{"compound": "the gas-phase ligand exchange AlH(CH3)2 + SnCl4 → AlH(CH3)Cl + Sn(CH3)Cl3", "method": "ωB97M-V//ωB97X-D3(BJ)", "remark": "not checked against measurements", "enthalpy of the singlet transition state relative to the separated reactants at 298 K [kJ/mol]": -5.3}